HfVMn2 in Fm-3m by r2SCAN -> DOS(EF) (with SOC) 1.01 per eV per atom, atomisation energy per atom including spin-orbit effects 4.32 eV atom⁻¹
LaAuSn2 in Immm, No. 71 by r2SCAN -> formation energy per atom -0.7 eV atom⁻¹
Ta2Nb3C4 in C2/m, No. 12 by r2SCAN -> ratio of absorption cross-section to particle volume for a small sphere suspended in water at wavelengths of 400 to 700 nm 13 μm²/μm³, ratio of absorption cross-section to particle volume for a small sphere suspended in water at wavelengths of 700 to 1350 nm 4.6 μm²/μm³
CuScSnTe3 in Pnma, No. 62 by r2SCAN+rVV10 -> formation energy per atom -0.7 eV atom⁻¹
CsAgThS3 in Cmcm by r2SCAN+rVV10 -> number of electrons in occupied 5p states per Cs atom 6.0, band center ε_5p − E_VBM of occupied Cs states -7.57 eV, number of electrons in occupied 4d states per Ag atom 9.8, band center ε_4d − E_VBM of occupied Ag states -3.34 eV, number of electrons in occupied 6d states per Th atom 2.3, number of electrons in occupied 5f states per Th atom 0.7
Cs3RbK4Br8 in R-3m, No. 166 by r2SCAN+rVV10 -> energy above hull (E_hull) 27 meV per atom, E_coh per atom 3.15 eV atom⁻¹, mass density 3.33 g/cm3
CaAuInAl in C2/m, No. 12 by r2SCAN -> unscreened intraband plasma energy 4.51 eV, minimum unscreened plasma energy over polarizations 4.02 eV, ħω of the lowest plasmon 12.13 eV, solar absorptance at zero transmittance 41 %, luminous transmittance of a 10 nm thick film 20 %, width of the photon-energy range with hyperbolic dispersion 0.00 eV
KPdPaTe3 in Cmcm, No. 63 by r2SCAN+rVV10 shifted to the HSE06 gap -> a-axis refractive index at 589 nm 3.64, refractive index nb at 589 nm 3.17, RI at 589 nm (along c) 3.84
Np2H2I3Cl in P3m1, No. 156 by HSE06 -> theoretical smallest direct gap 2.57 eV
Cs2As2O5 in P1, No. 1 by r2SCAN -> energy offset between the first and second valence bands 0.59 eV
MgNb2Ir3Sb3 in Cc by r2SCAN -> elastic tensor component C11 264 GPa, elastic tensor component C12 115 GPa, elastic tensor component C13 109 GPa, elastic tensor component C22 261 GPa, elastic tensor component C23 114 GPa, elastic tensor component C33 267 GPa
YTeF in P4/nmm, No. 129 by r2SCAN -> Vzz at the Y nucleus 6.18 ×10²¹ V/m², ηQ(Y) 0.00, Vzz at the Te nucleus -7.22 ×10²¹ V/m², ηQ(Te) 0.00, Vzz at the F nucleus 0.59 ×10²¹ V/m², ηQ(F) 0.00
EuIr2P2 in P3221, No. 154 by r2SCAN -> number of electrons in occupied 5d states per Eu atom 1.8, number of electrons in occupied 4f states per Eu atom 6.8, band center ε_4f − E_VBM of occupied Eu states -0.18 eV, number of electrons in occupied 5d states per Ir atom 7.9, band center ε_5d − E_VBM of occupied Ir states -3.77 eV, number of electrons in occupied 3p states per P atom 3.4
Ti2Pt9Cu in P4/mmm by r2SCAN -> DOS(EF) (with SOC) 0.80 per eV per atom, atomisation energy per atom including spin-orbit effects 5.63 eV atom⁻¹
CsTl2SeF in P21/m by r2SCAN+rVV10 shifted to the HSE06 gap -> theoretical absorption edge offset above Eg 0.03 eV, threshold energy for direct absorption of 10 per micrometer 2.35 eV, α_dir(589 nm) 3.8 per μm, photovoltaic efficiency limit of a 0.5 μm film from direct optical transitions 30.7 %
YPdIn3 in Pnma, No. 62 by r2SCAN -> average volume per atom 23 Å³ per atom
LiZrPt in Cmcm by r2SCAN -> D(EF) 0.56 per eV per atom
V3P in I-4, No. 82 by r2SCAN -> ratio of absorption cross-section to particle volume for a small sphere suspended in water at wavelengths of 400 to 700 nm 11 μm²/μm³, ratio of absorption cross-section to particle volume for a small sphere suspended in water at wavelengths of 700 to 1350 nm 3.7 μm²/μm³
Na3PaSn2Te6 in C2/m, No. 12 by r2SCAN+rVV10 -> number of electrons in occupied 5s states per Te atom 1.7, band center ε_5s − E_VBM of occupied Te states -10.69 eV, number of electrons in occupied 5p states per Te atom 4.5, band center ε_5p − E_VBM of occupied Te states -2.13 eV
Sc3MnRh4 in P4/mmm, No. 123 by r2SCAN -> unscreened intraband plasma energy 4.24 eV, ħω of the lowest plasmon 10.43 eV, plasmonic figure of merit −ε′/ε″ at 633 nm 0.41, solar absorptance at zero transmittance 41 %, luminous transmittance of a 10 nm thick film 39 %, width of the photon-energy range with hyperbolic dispersion 0.00 eV
CsLaSiSe4 in P21, No. 4 by r2SCAN+rVV10 -> average Bader charge of Cs 0.82 e, average Bader charge of La 1.88 e, average Bader charge of Si 2.25 e, average Bader charge of Se -1.24 e
Y4CoIn3 in P4/mmm, No. 123 by r2SCAN -> number of electrons in occupied 4d states per Y atom 2.1, occupied Y 4d band centre relative to EF -1.86 eV, number of electrons in occupied 3d states per Co atom 7.7, occupied Co 3d band centre relative to EF -2.12 eV, number of electrons in occupied 5s states per In atom 1.2, occupied In 5s band centre relative to EF -5.79 eV
Tb2Co2I in P63/mmc, No. 194 by r2SCAN -> bulk modulus B 60 GPa
PaF4 in P-421c, No. 114 by r2SCAN -> energy above hull (E_hull) 7 meV per atom, E_coh per atom 6.11 eV atom⁻¹, mass density 7.39 g/cm3, ΔHf (incl. SOC) -4.129 eV atom⁻¹; vs lab value: PaF4 (monoclinic, ZrF4 type, C2/c): density = 6.36 g/cm³
Ca3Sc2ZrAs6 in C2/m, No. 12 by r2SCAN -> perceptual lightness L* 68, redness (a*) -5, color parameter b* 13, chroma (C*ab) 14
AgIn3Se5 in P1, No. 1 by r2SCAN+rVV10 -> energy offset between the first and second valence bands 0.02 eV
Rb3Ba2PaTe6 in C2/m by r2SCAN+rVV10 -> energy above hull (E_hull) 0.0 meV per atom, E_coh per atom 3.94 eV atom⁻¹, mass density 4.98 g/cm3, ΔHf (incl. SOC) -1.544 eV atom⁻¹
CuInHfTe3 in Pnma, No. 62 by r2SCAN+rVV10 -> magnitude of e²qQ/h at the In site 69.0 MHz, position of the highest-frequency peak in the indium NQR spectrum 11.4 MHz, Vzz at the Hf nucleus -9.28 ×10²¹ V/m², ηQ(Hf) 0.19, magnitude of e²qQ/h at the Hf site 756 MHz, position of the highest-frequency peak in the hafnium NQR spectrum 161 MHz
Y2NiAl4Ge2 in I4/mmm, No. 139 by r2SCAN -> average volume per atom 18 Å³ per atom
Mn3FeN4 in I-42m, No. 121 by r2SCAN -> Js 0.92 T, Fermi-level spin polarization 95 %
TbYO2Te in P21/m, No. 11 by r2SCAN shifted to the HSE06 gap -> refractive index along a* (λ = 589 nm) 2.41, refractive index nb at 589 nm 2.47, RI at 589 nm (along c) 2.58
Na3CoIn3O8 in R-3m, No. 166 by r2SCAN+U shifted to the HSE06 gap -> static index of refraction (electronic only) 2.00, high-frequency dielectric constant ε∞ 4.01, refractive index at a wavelength of 589 nm 2.10, optical birefringence (λ → ∞) 0.183, birefringence at 589 nm 0.226, V-number 12